We ran DFT-PBEsol on WVCN (space group P3m1, #156) (uniaxially strained by -1.6% along [1-100]) and found that its calculated band gap is 0.00 eV. We ran hybrid DFT (HSE06) on a sheet of Pb2SeTe and found that its calculated band gap is 1.40 eV.